Simulation summary

## NH2NH(ads) on C6H6-precovered Mo(110) with a C6H6 areal density of 1.7 × 10^14 cm⁻², 1.75 nm² of surface per periodic cell
rev-vdW-DF2 results
net adsorbate charge (Bader partitioning of the electron density): -0.55 e
change in work function due to adsorption: -0.27 eV
largest harmonic frequency of the adsorbed species: 3311 cm-1

## Co(iPr-dad)2 adsorbed on Co/Si-terminated CoSi(100) precovered with 14.1 Si per nm², 1.56 nm² cell, iPr-dad: 1,4-diisopropyl-1,4-diazabutadiene
rev-vdW-DF2 results
remark: the surface itself rearranges
net adsorbate charge (Bader partitioning of the electron density): -0.36 e
change in work function due to adsorption: -0.83 eV
largest harmonic frequency of the adsorbed species: 3100 cm-1

## acetic acid adsorbed on clean Nb(110), not dissociated, surface concentration 0.81E14 cm-2
r²SCAN+rVV10 results
remark: at best metastable, as a reacted form is lower in r2SCAN+rVV10
Bader net charge on the adsorbed molecule or its fragments: -1.21 e
adsorbate-induced work function change: -0.81 eV

## PH3 on the fluorinated (0001) surface of wurtzite ZnO, bridging F density 5.6 nm⁻², not dissociated, surface concentration 0.92E14 cm-2
r²SCAN+rVV10 results
remark: the slab has an unscreened polarization field; a bond of the surface opens
Bader net charge on the adsorbed molecule or its fragments: 0.21 e
adsorption-induced change in vacuum level, ΔE_vac: -0.67 eV

## atomic C adsorbed on Al-terminated γ-TiAl(110) precovered with 15.3 Al per nm², 1.37 nm² of surface per periodic cell
rev-vdW-DF2 results
net adsorbate charge (Bader partitioning of the electron density): -2.96 e
change in work function due to adsorption: 0.01 eV
largest harmonic frequency of the adsorbed species: 537 cm-1

## CH2CHC adsorbed on the Rh (100) facet
rev-vdW-DF2 results
net adsorbate charge (Bader partitioning of the electron density): -0.38 e
ΔΦ_ads at an area of 1.16 nm² per adsorbate: -0.40 eV
largest harmonic frequency of the adsorbed species: 3107 cm-1

## adsorbed SiH2F on Ni–Si-terminated NiSi(010) (lattice constants ordered b < a < c)
rev-vdW-DF2 results
remark: a bond is so stretched that an adsorbate may be little more than its pieces; some starts fell apart, so it may be short-lived
net adsorbate charge (Bader partitioning of the electron density): -0.51 e
ΔΦ_ads at an area of 1.16 nm² per adsorbate: 0.12 eV
largest harmonic frequency of the adsorbed species: 1478 cm-1

## CH3 on Ir(111) in the presence of preadsorbed acac (3.1 ligands/nm²), 1.61 nm² cell, acac: acetylacetonate
rev-vdW-DF2 results
remark: the layer rearranges into a higher form than its reference, and a lower one may exist; the layer has a lower arrangement that the search missed; the search may have missed a lower arrangement of the layer
net adsorbate charge (Bader partitioning of the electron density): -0.17 e
change in work function due to adsorption: -0.02 eV
largest harmonic frequency of the adsorbed species: 3031 cm-1